revTPSS predicts that ZrMoNbN3 in P3m1 has a DOS within ~0.2 eV of E_F of 0.509 states/eV per atom.

HISS predicts that Hf2RhAu in P4/mmm has a DOS within ~0.2 eV of E_F of 0.638 states/eV per atom and an average Fermi velocity of 5.140 10⁵ m/s.

PBEsol gives A15 V3Pt ((001)-plane biaxial strain: +2.4%, cell clamped out of plane) a DOS within ~0.2 eV of E_F of 1.498 states/eV per atom, an energy relative to the unstrained structure of 26.16 meV/atom and a mean in-plane stress σ_∥ (positive = tensile) of 12.11 GPa.

LDA gives NbRuRhPt in Pmmm a DOS within ~0.2 eV of E_F of 0.563 states/eV per atom and an average Fermi velocity of 5.060 10⁵ m/s.

optB86b-vdW gives Sn2TaSe4Te2 in C2/m (+0.5% equibiaxial strain in (001)) a DOS within ~0.2 eV of E_F of 0.505 states/eV per atom.

HSE12 predicts that RuCoAl in Cmcm (-0.8% equibiaxial strain in (001)) has a DOS within ~0.2 eV of E_F of 0.253 states/eV per atom, an electron spin polarization in an energy window around E_F of -6.78 %, a maximum site-projected spin moment of 2.307 μ_B, an energy relative to the unstrained structure of 2.096 meV/atom and a mean in-plane stress σ_∥ (positive = tensile) of -3.078 GPa.

r2SCAN+rVV10 gives TiMnIrNi in Pmmm (remark: not the ground state) a DOS within ~0.2 eV of E_F of 0.458 states/eV per atom, an average Fermi velocity of 4.011 10⁵ m/s, an electron spin polarization in an energy window around E_F of -72.40 % and a maximum site-projected spin moment of 3.635 μ_B.

mBEEF gives β-tungsten monoboride a DOS within ~0.2 eV of E_F of 0.379 states/eV per atom and an average Fermi velocity of 6.910 10⁵ m/s.

PBEsol gives Heusler Co2MnGa (uniaxial strain ε = +4.5% along [111]) a DOS within ~0.2 eV of E_F of 0.591 states/eV per atom, an average Fermi velocity of 1.896 10⁵ m/s, an electron spin polarization in an energy window around E_F of 70.99 %, a maximum site-projected spin moment of 2.683 μ_B, an energy relative to the unstrained structure of 23.66 meV/atom and a σ (uniaxial, tension positive) of 14.17 GPa. Experimentally, unstrained Co2MnGa (L21, Fm-3m) has an ordered moment of 3 μB (for Mn).

HSE06 gives ScHfAl in P4/nmm (at the lattice parameters of ScHfSn) a DOS within ~0.2 eV of E_F of 0.688 states/eV per atom.

LDA predicts that VIr3 in Pm-3m has a DOS within ~0.2 eV of E_F of 0.554 states/eV per atom and an average Fermi velocity of 4.796 10⁵ m/s.

HSE06 predicts that Fe2Pd in Cmmm has a DOS within ~0.2 eV of E_F of 0.434 states/eV per atom, an electron spin polarization in an energy window around E_F of -57.57 % and a maximum site-projected spin moment of 3.410 μ_B.

PBEsol predicts that PtCuAl6 in P4/mmm has a DOS within ~0.2 eV of E_F of 0.393 states/eV per atom.

PBEsol predicts that TiTaSb in I4/mmm (+1.8% shear deformation between [001] and [110]) has a DOS within ~0.2 eV of E_F of 0.623 states/eV per atom, an energy relative to the unstrained structure of 0.595 meV/atom and a shear stress τ of 0.564 GPa.

r2SCAN predicts that ZrSn in Cmcm has a DOS within ~0.2 eV of E_F of 0.481 states/eV per atom.

HSEsol predicts that NbCu2 in I4/mmm has a DOS within ~0.2 eV of E_F of 0.588 states/eV per atom, an arithmetic mean of the Voigt and Reuss shear moduli of 51.15 GPa, a Young's modulus (Voigt–Reuss–Hill average) of 139.2 GPa, a C11 of 228.6 GPa, a C12 of 140.6 GPa and a C13 of 138.5 GPa.

HSE06 gives CdIr2Sn2 in P-3m1 (+3% biaxial strain in the (0001) plane, other dimensions held) a DOS within ~0.2 eV of E_F of 0.369 states/eV per atom, an energy relative to the unstrained structure of 32.08 meV/atom and a mean in-plane stress σ_∥ (positive = tensile) of 8.122 GPa.

PBEsol predicts that TiVGe in Pmm2 has a DOS within ~0.2 eV of E_F of 0.707 states/eV per atom, an arithmetic mean of the Voigt and Reuss shear moduli of 45.78 GPa, a Young's modulus (Voigt–Reuss–Hill average) of 125.4 GPa, a direction-averaged ρλ of 14.31 10⁻¹⁶ Ω m², a ν (Hill average) of 0.369 and a longitudinal wave velocity of the polycrystalline aggregate of 5.836 km s⁻¹.

LDA gives Ti3CuAl2 in Pm a DOS within ~0.2 eV of E_F of 0.712 states/eV per atom.

MS-B86bl predicts that NbMoN in P4/nmm has a DOS within ~0.2 eV of E_F of 0.294 states/eV per atom.

HISS+SOC predicts that La2AsTe in P4/mmm has a DOS within ~0.2 eV of E_F of 0.291 states/eV per atom and an average Fermi velocity of 8.690 10⁵ m/s.

rSCAN gives SbP3 in R32 (at the lattice parameters of AsP3) a DOS within ~0.2 eV of E_F of 0.387 states/eV per atom and an average Fermi velocity of 4.469 10⁵ m/s.

mBEEF gives NbSiC in P4/nmm a DOS within ~0.2 eV of E_F of 0.442 states/eV per atom.

HSE06 gives Zr2AuAg in I4/mmm a DOS within ~0.2 eV of E_F of 0.900 states/eV per atom and an average Fermi velocity of 5.531 10⁵ m/s.

MS0 predicts that CaZrSb2 in R3m has a DOS within ~0.2 eV of E_F of 0.284 states/eV per atom and an average Fermi velocity of 5.661 10⁵ m/s.

HISS gives InGa3N3As in Cm (+2% equibiaxial strain in (010)) a DOS within ~0.2 eV of E_F of 0.022 states/eV per atom, an energy relative to the unstrained structure of 11.26 meV/atom and a mean in-plane stress σ_∥ (positive = tensile) of 6.107 GPa.

LDA predicts that Ru2Rh2Co in Immm has a DOS within ~0.2 eV of E_F of 1.229 states/eV per atom, an electron spin polarization in an energy window around E_F of 3.11 % and a maximum site-projected spin moment of 0.613 μ_B.

mTASK predicts that orthorhombic platinum silicide (+2.25% shear deformation between [010] and [100]) has a DOS within ~0.2 eV of E_F of 0.211 states/eV per atom.

HSE06 predicts that purple plague (AuAl2) in Fm-3m has a DOS within ~0.2 eV of E_F of 0.267 states/eV per atom and an average Fermi velocity of 12.45 10⁵ m/s.

optB88-vdW gives ZrSnSe2Te2 in C2/m a DOS within ~0.2 eV of E_F of 0.496 states/eV per atom.

LDA+SOC predicts that ZrZnAl2 in P4/mmm (1.5 GPa) has a DOS within ~0.2 eV of E_F of 0.244 states/eV per atom and an average Fermi velocity of 8.297 10⁵ m/s.

LDA predicts that Ta3W2Ru in P3m1 has a DOS within ~0.2 eV of E_F of 0.512 states/eV per atom.